Relaxed structures from a DFT study of interstitial Cu at the Al core of the 30° Shockley partial in AlAs (F-43m)

They can include metastable forms and reference structures, such as a clean host or a free molecule. Learned potentials proposed many of the starting structures, and made any amorphous part.

The defect in the perfect supercell (Al288As288Cu, charge +3), relaxed in r2SCAN:
577
Lattice="20.8685 -19.675 0 20.8685 19.675 0 0 0 16.0646" pbc="T T T"
As 20.871 -17.212 0.004
Al 23.191 -16.395 0.005
As 16.233 -13.935 0.004
As 23.189 -13.936 0.004
Al 18.551 -13.116 0.004
Al 25.508 -13.118 0.003
As 11.596 -10.657 0.004
As 18.552 -10.657 0.004
As 25.508 -10.658 0.003
Al 13.915 -9.838 0.004
Al 20.87 -9.839 0.004
Al 27.825 -9.84 0.003
As 13.915 -7.379 0.004
As 20.87 -7.379 0.003
As 27.825 -7.379 0.002
Al 9.28 -6.56 0.004
Al 16.234 -6.56 0.004
Al 23.188 -6.56 0.003
Al 30.141 -6.56 0.004
As 9.278 -4.1 0.004
As 16.234 -4.1 0.003
As 23.189 -4.1 0.003
As 30.142 -4.099 0.003
As 37.084 -4.087 0.031
Al 4.65 -3.278 0.006
Al 11.598 -3.281 0.004
Al 18.552 -3.282 0.003
Al 25.506 -3.281 0.003
Al 32.453 -3.273 0.004
As 4.641 -0.819 0.005
As 11.597 -0.821 0.003
As 18.553 -0.822 0.003
As 25.507 -0.821 0.003
As 32.46 -0.817 0.003
As 39.42 -0.806 0.003
Al 0.008 0.007 0.011
Al 6.962 -0.001 0.004
Al 13.916 -0.003 0.003
Al 20.871 -0.004 0.003
Al 27.824 0 0.003
Al 34.772 0.008 0.005
As 6.959 2.459 0.004
As 13.915 2.457 0.003
As 20.872 2.457 0.003
As 27.826 2.46 0.003
As 34.782 2.463 0.004
Al 9.278 3.276 0.003
Al 16.234 3.273 0.003
Al 23.19 3.275 0.003
Al 30.143 3.28 0.004
Al 37.1 3.283 0.005
As 9.277 5.737 0.003
As 16.234 5.735 0.003
As 23.191 5.736 0.003
As 30.145 5.739 0.004
Al 18.554 6.544 0.004
Al 11.595 6.553 0.004
Al 25.51 6.554 0.004
Al 32.463 6.558 0.004
As 11.593 9.015 0.002
As 18.558 9.012 0.012
As 25.51 9.015 0.004
Al 13.91 9.827 0.009
Al 20.88 9.827 0.003
Al 27.829 9.835 0.004
As 13.901 12.292 0.001
As 20.877 12.291 0.014
As 27.829 12.296 0.004
Al 16.213 13.088 0.036
Al 23.2 13.109 0.004
As 23.195 15.571 0.013
Al 18.571 16.424 0.036
Al 19.712 -16.393 2.014
As 19.711 -13.935 2.012
As 26.667 -13.936 2.011
Al 15.073 -13.116 2.013
Al 22.029 -13.117 2.012
As 15.074 -10.657 2.012
As 22.03 -10.657 2.011
As 28.985 -10.658 2.011
Al 10.437 -9.839 2.012
Al 17.392 -9.838 2.012
Al 24.347 -9.839 2.011
As 10.438 -7.378 2.012
As 17.393 -7.379 2.012
As 24.348 -7.379 2.011
As 31.302 -7.38 2.011
Al 12.756 -6.56 2.012
Al 19.711 -6.56 2.011
Al 26.665 -6.56 2.011
Al 33.617 -6.565 2.018
As 5.801 -4.1 2.014
As 12.756 -4.1 2.012
As 19.712 -4.1 2.011
As 26.666 -4.1 2.011
As 33.612 -4.103 2.01
Al 8.121 -3.281 2.013
Al 15.075 -3.282 2.012
Al 22.029 -3.282 2.011
Al 28.982 -3.279 2.011
As 1.164 -0.817 2.015
As 8.119 -0.82 2.012
As 15.075 -0.821 2.011
As 22.03 -0.821 2.011
As 28.984 -0.819 2.011
As 35.942 -0.808 2.01
Al 3.484 0.002 2.014
Al 10.438 -0.002 2.012
Al 17.393 -0.004 2.011
Al 24.348 -0.003 2.011
Al 31.299 0.003 2.013
Al 38.263 0.008 2.019
As 3.481 2.46 2.012
As 10.437 2.458 2.011
As 17.393 2.457 2.011
As 24.349 2.458 2.011
As 31.303 2.461 2.011
As 38.261 2.463 2.012
Al 5.8 3.278 2.012
Al 12.756 3.275 2.011
Al 19.712 3.273 2.011
Al 26.667 3.277 2.011
Al 33.62 3.282 2.013
As 12.755 5.736 2.011
As 19.713 5.735 2.012
As 26.668 5.738 2.011
As 33.623 5.74 2.012
Al 8.117 6.556 2.011
Al 15.073 6.55 2.012
Al 22.032 6.552 2.011
Al 28.986 6.557 2.012
As 15.072 9.013 2.013
As 22.033 9.014 2.013
As 28.987 9.017 2.012
Al 10.434 9.833 2.012
Al 17.389 9.827 2.018
Al 24.352 9.833 2.012
As 17.4 12.291 2.02
As 24.352 12.294 2.014
Al 19.717 13.111 2.019
Al 26.672 13.114 2.013
As 19.718 15.57 2.021
Al 22.036 16.401 2.019
Al 35.905 -3.254 2.072
As 20.871 -17.213 4.021
Al 23.19 -16.395 4.021
As 16.233 -13.935 4.02
As 23.189 -13.936 4.02
Al 18.551 -13.116 4.02
Al 25.507 -13.118 4.019
As 11.596 -10.657 4.02
As 18.552 -10.657 4.02
As 25.508 -10.658 4.019
Al 13.915 -9.838 4.02
Al 20.87 -9.839 4.02
Al 27.825 -9.84 4.019
As 13.915 -7.378 4.02
As 20.87 -7.379 4.019
As 27.825 -7.379 4.019
Al 9.279 -6.56 4.02
Al 16.234 -6.56 4.02
Al 23.188 -6.56 4.019
Al 30.142 -6.56 4.02
As 9.278 -4.099 4.02
As 16.234 -4.1 4.019
As 23.189 -4.1 4.019
As 30.142 -4.1 4.019
As 37.108 -4.104 4.027
Al 4.643 -3.279 4.021
Al 11.598 -3.281 4.02
Al 18.552 -3.282 4.019
Al 25.506 -3.281 4.019
Al 32.455 -3.276 4.024
As 4.641 -0.82 4.021
As 11.597 -0.821 4.02
As 18.553 -0.822 4.019
As 25.508 -0.82 4.019
As 32.462 -0.818 4.019
As 39.422 -0.817 4.022
Al 0.005 0.004 4.023
Al 6.96 -0.001 4.02
Al 13.916 -0.003 4.019
Al 20.871 -0.004 4.019
Al 27.824 -0.001 4.019
Al 34.776 0.006 4.025
As 6.959 2.459 4.02
As 13.915 2.457 4.019
As 20.871 2.457 4.019
As 27.826 2.459 4.019
As 34.782 2.463 4.02
Al 9.278 3.276 4.019
Al 16.234 3.274 4.019
Al 23.19 3.275 4.019
Al 30.143 3.28 4.02
Al 37.1 3.282 4.021
As 9.277 5.737 4.019
As 16.234 5.735 4.019
As 23.19 5.736 4.019
As 30.145 5.739 4.02
Al 11.595 6.554 4.019
Al 18.552 6.551 4.02
Al 25.509 6.555 4.02
Al 32.464 6.558 4.02
As 11.594 9.015 4.019
As 18.554 9.014 4.02
As 25.509 9.016 4.02
Al 13.911 9.831 4.021
Al 20.872 9.832 4.02
Al 27.828 9.835 4.02
As 13.912 12.293 4.021
As 20.874 12.293 4.022
As 27.828 12.296 4.02
Al 16.227 13.109 4.025
Al 23.193 13.114 4.021
As 23.192 15.575 4.021
Al 18.555 16.403 4.026
Al 19.711 -16.393 6.028
As 19.711 -13.935 6.028
As 26.667 -13.937 6.027
Al 15.073 -13.116 6.028
Al 22.029 -13.117 6.028
As 15.074 -10.657 6.028
As 22.03 -10.657 6.027
As 28.985 -10.658 6.027
Al 10.437 -9.839 6.028
Al 17.392 -9.838 6.028
Al 24.347 -9.839 6.027
As 10.437 -7.378 6.028
As 17.393 -7.379 6.028
As 24.348 -7.379 6.027
As 31.303 -7.38 6.026
Al 12.756 -6.56 6.028
Al 19.711 -6.56 6.028
Al 26.665 -6.56 6.027
Al 33.618 -6.561 6.027
As 5.801 -4.1 6.028
As 12.756 -4.1 6.028
As 19.712 -4.1 6.027
As 26.666 -4.1 6.027
As 33.621 -4.1 6.027
Al 8.12 -3.281 6.028
Al 15.075 -3.282 6.028
Al 22.029 -3.282 6.027
Al 28.982 -3.279 6.027
Al 35.934 -3.275 6.028
As 1.163 -0.819 6.028
As 8.119 -0.82 6.028
As 15.075 -0.821 6.027
As 22.03 -0.821 6.027
As 28.985 -0.819 6.027
As 35.942 -0.818 6.028
Al 3.483 0.001 6.028
Al 10.438 -0.002 6.028
Al 17.393 -0.004 6.027
Al 24.348 -0.002 6.027
Al 31.3 0.002 6.028
Al 38.26 0.005 6.028
As 3.481 2.46 6.028
As 10.437 2.458 6.027
As 17.393 2.457 6.027
As 24.349 2.458 6.027
As 31.304 2.461 6.027
As 38.261 2.462 6.028
Al 5.8 3.278 6.028
Al 12.756 3.275 6.027
Al 19.712 3.274 6.027
Al 26.667 3.277 6.027
Al 33.621 3.281 6.028
As 12.755 5.736 6.026
As 19.713 5.736 6.027
As 26.668 5.738 6.027
As 33.623 5.74 6.028
Al 8.117 6.556 6.027
Al 15.073 6.552 6.027
Al 22.031 6.553 6.027
Al 28.986 6.557 6.028
As 15.074 9.014 6.026
As 22.032 9.015 6.027
As 28.987 9.017 6.028
Al 10.434 9.834 6.027
Al 17.391 9.831 6.027
Al 24.351 9.834 6.028
As 17.394 12.293 6.027
As 24.351 12.295 6.028
Al 19.712 13.114 6.027
Al 26.67 13.114 6.028
As 19.714 15.575 6.027
Al 22.033 16.397 6.028
As 20.871 -17.213 8.036
Al 23.19 -16.395 8.036
As 16.233 -13.935 8.036
As 23.189 -13.936 8.036
Al 18.551 -13.116 8.036
Al 25.507 -13.118 8.035
As 11.596 -10.657 8.036
As 18.552 -10.657 8.036
As 25.508 -10.658 8.035
Al 13.915 -9.838 8.036
Al 20.87 -9.839 8.036
Al 27.825 -9.84 8.035
As 13.915 -7.379 8.036
As 20.87 -7.379 8.036
As 27.825 -7.379 8.035
Al 9.279 -6.56 8.036
Al 16.233 -6.56 8.036
Al 23.188 -6.56 8.035
Al 30.141 -6.56 8.034
As 9.278 -4.1 8.036
As 16.234 -4.1 8.036
As 23.189 -4.1 8.035
As 30.142 -4.1 8.035
As 37.108 -4.104 8.03
Al 4.643 -3.279 8.036
Al 11.598 -3.281 8.036
Al 18.552 -3.282 8.036
Al 25.506 -3.281 8.035
Al 32.456 -3.276 8.03
As 4.641 -0.82 8.036
As 11.597 -0.821 8.036
As 18.552 -0.822 8.035
As 25.507 -0.82 8.035
As 32.462 -0.818 8.035
As 39.422 -0.817 8.034
Al 0.005 0.004 8.034
Al 6.96 -0.001 8.036
Al 13.916 -0.003 8.036
Al 20.871 -0.004 8.035
Al 27.824 -0.001 8.035
Al 34.776 0.006 8.031
As 6.959 2.459 8.036
As 13.915 2.457 8.035
As 20.871 2.457 8.034
As 27.826 2.459 8.035
As 34.782 2.463 8.036
Al 9.278 3.276 8.035
Al 16.234 3.274 8.035
Al 23.19 3.275 8.035
Al 30.143 3.279 8.036
Al 37.1 3.282 8.035
As 9.277 5.737 8.035
As 16.234 5.735 8.034
As 23.191 5.736 8.034
As 30.145 5.739 8.036
Al 11.595 6.554 8.034
Al 18.552 6.551 8.034
Al 25.509 6.555 8.036
Al 32.464 6.558 8.036
As 11.594 9.015 8.034
As 18.554 9.014 8.033
As 25.509 9.016 8.035
Al 13.911 9.831 8.032
Al 20.872 9.831 8.034
Al 27.828 9.835 8.036
As 13.912 12.293 8.033
As 20.874 12.293 8.032
As 27.828 12.296 8.036
Al 16.227 13.109 8.029
Al 23.193 13.114 8.035
As 23.192 15.575 8.034
Al 18.555 16.403 8.03
Al 19.712 -16.393 10.043
As 19.711 -13.935 10.044
As 26.667 -13.937 10.043
Al 15.073 -13.116 10.044
Al 22.029 -13.117 10.044
As 15.074 -10.657 10.044
As 22.03 -10.658 10.044
As 28.985 -10.658 10.043
Al 10.437 -9.839 10.044
Al 17.392 -9.838 10.044
Al 24.347 -9.839 10.043
As 10.438 -7.378 10.044
As 17.393 -7.379 10.044
As 24.348 -7.379 10.043
As 31.301 -7.38 10.042
Al 12.756 -6.56 10.044
Al 19.711 -6.56 10.044
Al 26.665 -6.56 10.043
Al 33.617 -6.565 10.036
As 5.801 -4.1 10.043
As 12.756 -4.1 10.044
As 19.711 -4.1 10.043
As 26.666 -4.1 10.043
As 33.613 -4.103 10.044
Al 8.121 -3.281 10.044
Al 15.075 -3.282 10.044
Al 22.029 -3.282 10.043
Al 28.982 -3.279 10.042
Al 35.905 -3.254 9.985
As 1.164 -0.817 10.042
As 8.119 -0.82 10.044
As 15.075 -0.821 10.043
As 22.03 -0.821 10.043
As 28.984 -0.819 10.043
As 35.942 -0.809 10.045
Al 3.484 0.002 10.043
Al 10.438 -0.002 10.044
Al 17.393 -0.004 10.043
Al 24.348 -0.003 10.043
Al 31.299 0.003 10.042
Al 38.263 0.008 10.037
As 3.481 2.46 10.044
As 10.437 2.458 10.043
As 17.393 2.457 10.043
As 24.349 2.458 10.043
As 31.303 2.461 10.043
As 38.261 2.463 10.044
Al 5.8 3.278 10.044
Al 12.756 3.275 10.043
Al 19.712 3.273 10.043
Al 26.667 3.277 10.043
Al 33.62 3.282 10.043
As 12.755 5.736 10.042
As 19.713 5.735 10.041
As 26.668 5.738 10.043
As 33.623 5.74 10.044
Al 8.117 6.556 10.043
Al 15.073 6.55 10.041
Al 22.032 6.552 10.043
Al 28.986 6.557 10.044
As 15.072 9.013 10.04
As 22.033 9.014 10.041
As 28.987 9.017 10.044
Al 10.434 9.833 10.041
Al 17.389 9.827 10.036
Al 24.352 9.832 10.043
As 17.4 12.291 10.033
As 24.352 12.294 10.042
Al 19.717 13.111 10.035
Al 26.672 13.114 10.044
As 19.718 15.57 10.033
Al 22.037 16.401 10.038
Al 30.141 -6.56 12.05
As 37.087 -4.089 12.026
Al 0.008 0.007 12.046
As 16.234 5.735 12.05
Al 18.554 6.545 12.05
Al 11.595 6.553 12.05
As 18.558 9.012 12.042
Al 13.91 9.827 12.044
As 20.877 12.291 12.04
Al 16.213 13.087 12.018
As 23.194 15.571 12.043
Al 18.572 16.424 12.019
As 20.871 -17.212 12.052
Al 23.191 -16.395 12.051
As 16.232 -13.935 12.052
As 23.189 -13.936 12.052
Al 18.551 -13.116 12.052
Al 25.508 -13.118 12.052
As 11.596 -10.657 12.052
As 18.552 -10.657 12.052
As 25.508 -10.658 12.051
Al 13.915 -9.838 12.053
Al 20.87 -9.839 12.052
Al 27.825 -9.84 12.051
As 13.915 -7.379 12.052
As 20.87 -7.379 12.052
As 27.825 -7.379 12.051
Al 9.28 -6.56 12.053
Al 16.233 -6.56 12.052
Al 23.188 -6.56 12.051
As 9.278 -4.1 12.052
As 16.234 -4.1 12.052
As 23.189 -4.1 12.051
As 30.142 -4.099 12.051
Al 4.65 -3.279 12.051
Al 11.598 -3.281 12.052
Al 18.552 -3.282 12.052
Al 25.506 -3.281 12.051
Al 32.453 -3.273 12.051
As 4.641 -0.819 12.052
As 11.597 -0.821 12.052
As 18.553 -0.822 12.051
As 25.507 -0.821 12.051
As 32.46 -0.817 12.052
As 39.42 -0.806 12.053
Al 6.962 -0.001 12.052
Al 13.916 -0.003 12.052
Al 20.871 -0.004 12.051
Al 27.824 0 12.051
Al 34.772 0.008 12.051
As 6.959 2.459 12.052
As 13.915 2.457 12.051
As 20.872 2.457 12.051
As 27.826 2.459 12.051
As 34.781 2.463 12.052
Al 9.278 3.276 12.051
Al 16.234 3.273 12.051
Al 23.19 3.275 12.051
Al 30.143 3.28 12.052
Al 37.099 3.283 12.051
As 9.277 5.737 12.051
As 23.191 5.736 12.051
As 30.145 5.739 12.052
Al 25.51 6.554 12.052
Al 32.463 6.558 12.052
As 11.593 9.015 12.05
As 25.51 9.015 12.051
Al 20.88 9.827 12.051
Al 27.829 9.834 12.052
As 13.901 12.291 12.052
As 27.829 12.296 12.052
Al 23.2 13.109 12.052
Al 19.712 -16.393 14.061
As 19.711 -13.935 14.06
As 26.667 -13.937 14.059
Al 15.073 -13.116 14.061
Al 22.029 -13.117 14.06
As 15.074 -10.657 14.06
As 22.03 -10.658 14.06
As 28.985 -10.658 14.059
Al 10.438 -9.839 14.061
Al 17.392 -9.838 14.06
Al 24.347 -9.839 14.059
As 10.438 -7.378 14.06
As 17.393 -7.379 14.06
As 24.348 -7.379 14.059
As 31.299 -7.381 14.059
Al 12.756 -6.56 14.061
Al 19.711 -6.56 14.06
Al 26.665 -6.56 14.059
Al 33.612 -6.563 14.059
As 5.801 -4.1 14.06
As 12.756 -4.1 14.06
As 19.712 -4.1 14.059
As 26.666 -4.1 14.059
As 33.61 -4.104 14.059
Al 8.122 -3.281 14.061
Al 15.075 -3.282 14.06
Al 22.029 -3.282 14.059
Al 28.981 -3.279 14.059
Al 35.902 -3.251 14.06
As 1.161 -0.809 14.06
As 8.119 -0.82 14.06
As 15.075 -0.821 14.059
As 22.03 -0.821 14.059
As 28.984 -0.819 14.059
As 35.942 -0.806 14.06
Al 3.489 0.004 14.061
Al 10.438 -0.002 14.06
Al 17.393 -0.004 14.059
Al 24.348 -0.003 14.059
Al 31.298 0.004 14.06
Al 38.26 0.012 14.06
As 3.481 2.461 14.06
As 10.437 2.458 14.059
As 17.393 2.457 14.059
As 24.349 2.458 14.059
As 31.303 2.462 14.06
As 38.26 2.466 14.06
Al 5.801 3.278 14.06
Al 12.756 3.274 14.059
Al 19.712 3.273 14.059
Al 26.667 3.277 14.06
Al 33.62 3.282 14.06
As 12.754 5.736 14.059
As 19.713 5.735 14.059
As 26.668 5.738 14.059
As 33.623 5.74 14.06
Al 15.073 6.545 14.059
Al 8.117 6.556 14.059
Al 22.033 6.55 14.059
Al 28.986 6.557 14.06
As 15.063 9.013 14.059
As 22.035 9.013 14.059
As 28.987 9.017 14.06
Al 10.434 9.833 14.059
Al 17.393 9.757 14.06
Al 24.355 9.831 14.06
As 17.392 12.26 14.059
As 24.353 12.293 14.06
Al 19.75 13.087 14.059
Al 26.673 13.114 14.06
Cu 17.395 14.75 14.065
As 19.743 15.587 14.059
Al 22.102 16.419 14.061
